Simulation summary

r2SCAN+rVV10 gives RuO4 adsorbed on a full inhibitor layer of (dimethylamino)trimethylsilane (bound by SiMe3(NMe2) → SiC5H14N* + ½ H2; 1.9 per nm²) on clean (0001) surface of ruthenium (cell footprint 1.57 nm²) (remark: not checked against measurements; the inhibitors move aside, over an unknown barrier) an adsorption energy of the intact molecule, negative when bound of -2.79 eV.
r2SCAN+rVV10 predicts that MoCl5 adsorbed on a full inhibitor layer of pentanenitrile (bound by BuCN → C5H8N* + ½ H2; 2.7 per nm²), less one molecule per cell, on clean (110) surface of tungsten (cell footprint 1.48 nm²) (remark: not checked against measurements) has an adsorption energy of the intact molecule, negative when bound of -4.79 eV.
ωB97M-V//r2SCAN+rVV10 predicts that HfCl4 adsorbed on H-capped silicon (100)-(2×1) surface, one H on each atom of the dimers (cell footprint 1.18 nm²) (remark: not checked against measurements) has an adsorption energy of the intact molecule, negative when bound of -0.58 eV.
r2SCAN+rVV10 gives MoO2Cl2 adsorbed on a full inhibitor layer of butylamine (bound by BuNH2 + OH* → C4H10N* + H2O; 3.6 per nm²), less one molecule per cell, on amorphous Al2O3 with 7.2 OH/nm² (cell footprint 1.11 nm²) (remark: not checked against measurements; one patch of a glass that a learned potential made; the slab has a lower form) an adsorption energy of the intact molecule, negative when bound of -1.35 eV.
r2SCAN+rVV10 predicts that (benzene)(1,3-cyclohexadiene)ruthenium adsorbed on a full inhibitor layer of acetylacetone (enol) (bound by Hacac + NH2* → C5H7O2* + NH3; 3.4 per nm²) on amorphous Si3N4 surface with 4.3 NH2 nm⁻² and 4.3 NH nm⁻² (cell footprint 1.16 nm²) (remark: not checked against measurements; one patch of a glass that a learned potential made; the slab has a lower form) has an adsorption energy of the intact molecule, negative when bound of -0.62 eV.
rev-vdW-DF2//r2SCAN+rVV10 gives tetrakis(dimethylamido)hafnium adsorbed on a full inhibitor layer of (dimethylamino)trimethylsilane (bound by SiMe3(NMe2) + H* → SiC3H9* + C2H7N; 3.9 per nm²), less one molecule per cell, on amorphous Ta2O5 with 4.7 OH per nm² (1.27 nm² cell) (remark: not checked against measurements; one patch of a glass that a learned potential made; the slab has a lower form) an adsorption energy of the intact molecule, negative when bound of -0.56 eV.
r2SCAN+rVV10 predicts that RuO4 adsorbed on a full inhibitor layer of butanethiol (bound by BuSH → C4H9S* + ½ H2; 5.6 per nm²), less one molecule per cell, on clean TiN(100) (cell footprint 1.78 nm²) (remark: not checked against measurements; its electronic state is in doubt; the adsorbed precursor is ionized, so this holds only at about one per cell; the reference layer relaxed to a lower form) has an adsorption energy of the intact molecule, negative when bound of -0.86 eV.
ωB97M-V//r2SCAN+rVV10 gives hexanethiol adsorbed on methylated a-SiO2 slab modeling SiOCH, bearing 2.8 Si-CH3 groups and 1.4 OH groups per nm² (cell footprint 1.45 nm²) (remark: not checked against measurements; one patch of a glass that a learned potential made; the slab may have a lower form) an adsorption energy of the intact molecule, negative when bound of -0.92 eV.
r2SCAN+rVV10 predicts that Mo(C6H6)2 adsorbed on clean (0001) surface of cobalt (cell footprint 0.84 nm²) (remark: a structure isn't fully relaxed; crowded by its periodic images; the adsorbed molecule has a nearly broken bond) has an adsorption energy of the intact molecule, negative when bound of -2.10 eV.
optB88-vdW//r2SCAN+rVV10 gives MoCl5 adsorbed on a full inhibitor layer of (dimethylamino)trimethylsilane (bound by SiMe3(NMe2) + H* → SiC3H9* + C2H7N; 2.8 per nm²), less one molecule per cell, on Cu2O(100) surface bearing 5.6 bridging OH groups per nm², representing the native oxide of copper (cell footprint 1.43 nm²) (remark: not checked against measurements) an adsorption energy of the intact molecule, negative when bound of -1.82 eV.
rev-vdW-DF2//r2SCAN+rVV10 predicts that H2O adsorbed on a full inhibitor layer of (dimethylamino)trimethylsilane (bound by SiMe3(NMe2) → SiC5H14N* + ½ H2; 2.0 per nm²) on bare Mo(110) (1.54 nm² cell) (remark: r2SCAN+rVV10 missed its lab check on layers' densities and losses; includes a rearrangement of the surface) has an adsorption energy of the intact molecule, negative when bound of -0.28 eV.
rev-vdW-DF2//r2SCAN+rVV10 gives tetrakis(dimethylamido)hafnium adsorbed on amorphous TiO2 with 4.1 OH per nm² (1.46 nm² cell) (remark: not checked against measurements; one patch of a glass that a learned potential made) an adsorption energy of the intact molecule, negative when bound of -2.01 eV.
r2SCAN+rVV10 predicts that hexanethiol adsorbed on clean (111) surface of copper (cell footprint 0.88 nm²) (remark: crowded by its periodic images) has an adsorption energy of the intact molecule, negative when bound of -1.39 eV.
r2SCAN+rVV10 gives dimethylbis(methylcyclopentadienyl)hafnium adsorbed on W native oxide, modeled as a-WO3 with 4.1 OH/nm² (cell footprint 1.46 nm²) (remark: not checked against measurements; one patch of a glass that a learned potential made) an adsorption energy of the intact molecule, negative when bound of -1.00 eV.
ωB97M-V//r2SCAN+rVV10 predicts that tricarbonyl(trimethylenemethane)ruthenium adsorbed on a full inhibitor layer of trimethoxy(propyl)silane (bound by Si(nPr)(OMe)3 + H* → SiC5H13O2* + CH4O; 2.3 per nm²) on hydroxylated m-ZrO2(-111) slab carrying 4.5 bridging OH per nm² (cell footprint 1.33 nm²) (remark: not checked against measurements; includes a rearrangement of the surface) has an adsorption energy of the intact molecule, negative when bound of -0.56 eV.
rev-vdW-DF2//r2SCAN+rVV10 predicts that MoO2Cl2 adsorbed on a full inhibitor layer of aniline (bound by aniline + OH* → C6H6N* + H2O; 4.2 per nm²) on amorphous HfO2 with 6.7 OH/nm² (cell footprint 1.19 nm²) (remark: not checked against measurements; one patch of a glass that a learned potential made) has an adsorption energy of the intact molecule, negative when bound of -0.35 eV.
optB88-vdW//r2SCAN+rVV10 gives GeCl4 adsorbed on bare Si0.5Ge0.5(100) in the p(2×2) buckled-dimer reconstruction (cell footprint 1.22 nm²) (remark: not checked against measurements; one random arrangement of the alloy) an adsorption energy of the intact molecule, negative when bound of -0.59 eV.
optB88-vdW//r2SCAN+rVV10 predicts that trichloro(cyclopentadienyl)hafnium adsorbed on amorphous MoO3 with 4.1 OH per nm² (a model of molybdenum's native oxide) (1.46 nm² cell) (remark: not checked against measurements; one patch of a glass that a learned potential made) has an adsorption energy of the intact molecule, negative when bound of -1.21 eV.